We ran DFT-r2SCAN on NbCo2Ge2 (I4/mmm, tetragonal) and found that its mean density of states in a window of roughly ±0.2 eV centred on E_F is 0.555 states/eV per atom.
We ran DFT-PBEsol on CdCuF5 (C2/m, monoclinic) and found that its V/N is 13.2 Å^3/atom.
We ran DFT (LDA) on Ag3NbSeTe3 (Ima2) (Cm order with 42% unlike pairs) and found that its hole effective mass m_h* harmonically averaged over directions is 0.527 m₀.
When Rb2MnBr4 (Fmmm) (+2% uniaxial strain along [001], other dimensions held) is calculated with DFT-PBEsol, the net spin moment is 0.00 μB/atom.